Computed values

1. cyclo[CH(SiI)CHCHCHCH] adsorbed on Ni-terminated δ-Ni2Si(100) (axes b < a < c): r²SCAN+rVV10//rev-vdW-DF2 (remark: the same calculation in rev-vdW-DF2 missed its lab check) E_f (vs. HI(g), SiH4(g), CH4(g), H2(g)) 2.87 eV
2. tetragonal perovskite barium titanate, S-for-O substitution, on the 1b site with 2 Ti neighbours at a mean 2.05 Å: r2SCAN (remark: the perfect host is probably unstable at 0 K) nearest-neighbor S-O distance (charge state +3) 1.61 Å, S off-site displacement, q = +3 0.22 Å, nearest-neighbor S-O distance (charge state +2) 1.70 Å, S off-site displacement, q = +2 0.21 Å
3. amorphous hydrogenated silicon carbide (a-SiC:H) containing 42 at.% hydrogen (Si40C44H60 model), one Ar atom, at one cell's bottleneck, in a ring of 9 Si and 9 C atoms, centred 1.56 Å from the nearest atom of the undisturbed glass, closest contact Ar to H 2.09 Å: PBE0-D3(BJ) on r²SCAN+rVV10 geometries (remark: not checked against measurements; the glass is a bond-switching model) percolation barrier for permeation through the glass, measured from the free gas 2.12 eV, energy barrier for diffusion along the easiest path through the glass (highest point minus lowest-energy site) 2.39 eV
4. amorphous InGaZnO4 (a-InGaZnO4), O atom (bonded to 1 In, 1 Ga and 2 Zn; 2.98 Å from the defect) at an O vacancy holding one H (charge -1; as H on metal; the missing O was bonded to 1 In, 2 Ga and 1 Zn; nearest metals Zn at 1.8 Å, Ga at 2.2 Å, Ga at 2.4 Å, In at 2.5 Å and Ga at 2.9 Å): HSE06 on r²SCAN geometries (remark: such values missed their lab check; a learned potential made the glass; it may ionize in a larger cell; metals trap two of the electrons, and in HSE06 such forms are almost never as stable as charge +1; includes a lasting rearrangement of the glass) oxygen-17 quadrupolar coupling C_Q 1.59 MHz